Np$_2$Rh$_2$Zn (P4/mbm, No. 127) was studied in DFT (PBEsol) (remark: without LO-TO splitting), where its highest Γ-point phonon frequency equals 182 cm^-1.

Within PET-OMAD-S (machine-learned potential), AuGaS2 (I-42d) (remark: without LO-TO splitting) is found to have a highest Γ-point phonon frequency of 345 cm^-1.

LiVPt2 (P4/mmm) was studied in DFT (PBEsol) (remark: without LO-TO splitting), where its highest Γ-point phonon frequency equals 468 cm^-1.

Within MACE-MPA-0 (machine-learned potential), Ni$_4$In$_3$ (I4/mmm, No. 139) (remark: doubtful: it relaxed to a cell whose proportions differ from the given one's by over 8%; without LO-TO splitting) is found to have a highest Γ-point phonon frequency of 176 cm^-1.

Within r2SCAN meta-GGA, TaNb$_7$ (I4/mmm, No. 139) (remark: without LO-TO splitting) is found to have a highest Γ-point phonon frequency of 214 cm^-1.

plutonium (Fddd, No. 70) (biaxially strained by +2.4% in the (010) plane) was studied in DFT (PBEsol) (remark: without LO-TO splitting), where its highest Γ-point phonon frequency equals 182 cm^-1.

Rh$_2$ZnCoBi$_8$ (I4/mmm, No. 139) was studied in DFT (PBEsol) (remark: without LO-TO splitting), where its highest Γ-point phonon frequency equals 134 cm^-1.

CoAg$_2$Cu$_2$ (I4/mmm, No. 139) was studied in r2SCAN meta-GGA (remark: without LO-TO splitting), where its highest Γ-point phonon frequency equals 244 cm^-1.

ScInAlN$_3$ (P3m1, No. 156) was studied in SevenNet-l3i5 (machine-learned potential) (remark: without LO-TO splitting), where its highest Γ-point phonon frequency equals 757 cm^-1.

Sc$_3$Zn$_4$ (I4/mmm, No. 139) was studied in DFT (PBEsol) (remark: without LO-TO splitting), where its highest Γ-point phonon frequency equals 217 cm^-1.

C2H6Br2SSe (P21/c) (at 1 GPa) was studied in rVV10 (remark: without LO-TO splitting), where its highest Γ-point phonon frequency equals 3098 cm^-1.

CoAu$_7$ (Fm$\bar{3}$m, No. 225) was studied in PET-OMat-S (machine-learned potential) (remark: not the ground state; without LO-TO splitting), where its highest Γ-point phonon frequency equals 153 cm^-1.

Be$_3$Zn$_3$Se$_5$Te (P3m1, No. 156) was studied in DFT (PBEsol) (remark: without LO-TO splitting), where its highest Γ-point phonon frequency equals 538 cm^-1.

Mg4S2SeTe (P3m1) was studied in MACE-MPA-0 (machine-learned potential) (remark: without LO-TO splitting), where its highest Γ-point phonon frequency equals 350 cm^-1.

Within DFT (PBEsol), α-NbO2 (I41/a) (-1% biaxial strain in the (001) plane) (remark: without LO-TO splitting) is found to have a highest Γ-point phonon frequency of 771 cm^-1.

IrCo$_2$Ni$_8$ (C2/m, No. 12) was studied in PET-OMat-S (machine-learned potential) (remark: without LO-TO splitting), where its highest Γ-point phonon frequency equals 264 cm^-1.

Within PET-OMAD-S (machine-learned potential), Sr2Ca2Sb2S (I4/mmm) (remark: without LO-TO splitting) is found to have a highest Γ-point phonon frequency of 415 cm^-1.

Bi$_4$S$_2$SeTe$_3$ (Imm2, No. 44) was studied in MACE-MPA-0 (machine-learned potential) (remark: without LO-TO splitting), where its highest Γ-point phonon frequency equals 211 cm^-1.

Sr$_2$CoH$_5$ (I4mm, No. 107) was studied in MACE-MPA-0 (machine-learned potential) (remark: without LO-TO splitting), where its highest Γ-point phonon frequency equals 1558 cm^-1.

RhCo$_3$N (Pm$\bar{3}$m, No. 221) was studied in PET-OMat-S (machine-learned potential) (remark: without LO-TO splitting), where its highest Γ-point phonon frequency equals 545 cm^-1.

the barium lutetium iron oxide BaLuFe2O5 (P4/mmm) was studied in SevenNet-0 (machine-learned potential) (remark: without LO-TO splitting), where its highest Γ-point phonon frequency equals 496 cm^-1.

YAl$_{12}$ (Fm$\bar{3}$m, No. 225) was studied in PET-MAD-S 1.6 (machine-learned potential) (remark: without LO-TO splitting), where its highest Γ-point phonon frequency equals 439 cm^-1.

TiGe$_2$O$_6$ (P$\bar{3}$1m, No. 162) was studied in MACE-MPA-0 (machine-learned potential) (remark: without LO-TO splitting), where its highest Γ-point phonon frequency equals 706 cm^-1.

Within MACE-MPA-0 (machine-learned potential), MgAlSc8Cd2Zn4 (P2/m) (remark: without LO-TO splitting) is found to have a highest Γ-point phonon frequency of 261 cm^-1.